First-principles data

[HSEsol] K7Ba8InNb8S32 (space group P1): formation enthalpy = -1.55 eV per atom
[DFT-r2SCAN] Cu₂Nb₄O₁₁ (space group C2/c, monoclinic): magnetic moment = 0.00 μB/atom
[DFT-r2SCAN] Sc₅Zr₂Ta₃Os₁₀ (space group R3m, rhombohedral), (112̄0) face: surface formation energy = 2.80 J m-2
[DFT-r2SCAN] Nb₈AlSb₅ (space group I422, tetragonal): B0 = 129 GPa
[DFT-HSE06] Hg₂CdTe₂Se (space group Cmc2₁, orthorhombic): calculated energy band gap = 0.48 eV
[DFT-r2SCAN] BaCu2GeS4 (space group P3121): mass per unit volume = 4.47 g/cm3, E_compound − E_competing phases = -3 meV per atom, E_coh per atom = 4.16 eV per atom [measured: BaCu2GeS4 (trigonal): density = 4.32 g/cm³ (experimental density)]
[DFT-r2SCAN] Ti₂Ga₅Ge (space group P4/nmm, tetragonal): B0 = 112 GPa
[DFT-r2SCAN] K3CaY3Sc6Ni6Bi8Se3 (space group P3m1): volume = 26.6 Å³ per atom
[DFT-r2SCAN] CuAsTe (space group Pnma), (011) surface: work function φ = 5.01 eV
[DFT-r2SCAN] delafossite CuTaN₂ (space group R3̄m, rhombohedral): mass per unit volume = 9.15 g/cm3, E_coh per atom = 6.06 eV per atom
[r²SCAN+rVV10] BiMnSbS₄ (space group Cmc2₁, orthorhombic), (0 2 3) face (remark: may be polar): surface formation energy = 0.49 J m-2
[r²SCAN+rVV10] RhIn₂Sn (space group P4₂/mnm, tetragonal), (0 0 1) face (remark: perhaps lowered by a distortion): surface formation energy = 0.74 J m-2
[DFT-HSE06] MnGeO₄ (space group Pbcn, orthorhombic): calculated minimum vertical gap between the valence and conduction bands = 3.70 eV, calculated fundamental gap including spin–orbit effects = 3.67 eV
[DFT-r2SCAN] BaGeC (space group Immm, orthorhombic): volume = 24.8 Å³ per atom
[DFT-HSE06] K₂Ba₂O₃ (space group R3̄m, rhombohedral): calculated energy band gap = 3.80 eV
[DFT-r2SCAN] BaAgScSeS₂ (space group P2₁/m, monoclinic): formation enthalpy = -1.77 eV per atom
[DFT-r2SCAN] Sr2Ca2Cu(PO4)3 (space group I-4): mass per unit volume = 3.66 g/cm3, E_compound − E_competing phases = 68 meV per atom, E_coh per atom = 5.64 eV per atom
[r²SCAN+rVV10] Rb₂Si₄O₉ (space group P6̄2m, hexagonal): volume = 18.3 Å³ per atom
[DFT-r2SCAN] CrNiP₂ (space group P6₃/mmc, hexagonal): calculated energy band gap = 0.00 eV
[DFT-r2SCAN] Cu₁₈BeO (space group R3m, rhombohedral): magnetic moment = 0.00 μB/atom
[DFT-r2SCAN] Mn₂Co₄AlAs (space group I4₁/amd, tetragonal): maximum local magnetic moment = 3.16 Bohr magnetons, magnetization = 1.27 T, magnitude of the spin polarization at the Fermi level = 92 %, energy change from FM to the most stable non-FM ordering = 153 meV per magnetic atom
[r²SCAN+U] CaV₂O₆ (space group C2/m, monoclinic), element: O: surface oxygen vacancy formation energy = 3.24 eV
[DFT-r2SCAN] LiZnAsO₄ (space group Pnma, orthorhombic): formation enthalpy = -1.73 eV per atom
[DFT-r2SCAN] Y₄MnS₇ (space group Cm, monoclinic): B0 = 77 GPa